Calculated properties

Calculations on Cl2F4Rb3Rh (C2/m) with HSE06 (remark: doubtful: the cell and its end members may not have kept one structure) yield a ΔH_mix relative to Rb3RhCl6 (P-3m1) and Rb3RhF6 (P-3m1) of 4.348 meV per atom.

Calculations on Rb3RhClF5 (Cm) with PBEsol (remark: doubtful: the cell and its end members may not have kept one structure) yield a ΔH_mix relative to Rb3RhCl6 (P-3m1) and Rb3RhF6 (P-3m1) of 4.928 meV per atom.